Simulation summary

Calculations on the reaction CH4(g) → CH3* + H* (dissociative adsorption; CH3 goes to the Ga rest atom and H to the Ga adatom) at an adatom and the nearest rest atom (bare Ga and bare Ga) on 2×2 Ga adatom structure of clean GaN(0001) (1.05 nm² slab cell) with r2SCAN+rVV10 yield a bond distance of the new C-Ga bond in the product state of 1.97 Å and a bond distance of the new H-Ga bond in the product state of 1.84 Å.

Calculations on the ligand transfer F* + Ga(CH3)3 → CH3* + GaF(CH3)2, which hands CH3 to a top Ga atom (originally bonded to 3 F and 2 O) on fluorinated β-Ga2O3(010), with 11.6 F per nm² (1.37 nm² cell) with r2SCAN+rVV10 (remark: the product has a lower form; the surface is metastable, as it has a lower form) yield a C-Ga distance of the newly formed bond in the product of 1.94 Å.